AgLa$_3$Se$_7$Si in P6$_3$, temp. 300 K by r²SCAN -> frequency below which heat is carried (50%) 34 cm-1, frequency below which heat is carried (90%) 77 cm-1